First-principles data

compound	symmetry	case	method	substitution energy [eV]
HfSn3O8	Cm	Nb substituting for Sn (site 1 of 3), 1 in 9	PET-OMat-S (machine-learned potential)	-2.3